Simulation summary

orthorhombic GaZr5HfSb2 [Amm2, no. 38], -3% isotropic strain within the (001) plane; PET-OMAD-S (machine-learned potential); energy relative to the unstrained cell: 21.00 meV/atom; mean in-plane stress, positive in tension: -5.476 GPa
tetragonal Fe2RuMo [P4/mmm, no. 123]; GGA-PBEsol (remark: not the ground state); magnetic moment: 0.34 μB/atom
HfTaMo2Ge2 [P4mm]; GGA-PBEsol; formation energy: -0.34 eV/atom
BiTaO4 [C2/m]; MACE-MPA-0 (machine-learned potential) (remark: doubtful: it includes the strain energy of another functional's geometry); formation energy: -2.08 eV/atom
V4Pd [Fmmm], at 4 GPa; GGA-PBEsol; density of states within about 0.2 eV of the Fermi level: 1.199 states/eV per atom
Fe2Pt2PdNi2 [C2/m]; GGA-PBEsol; formation energy: -0.11 eV/atom
orthorhombic CoNb2Si3 [Cmmm, no. 65]; r²SCAN; formation energy: -0.27 eV/atom
BaSe6 [C2/c]; HSE12s; theoretical band gap: 0.40 eV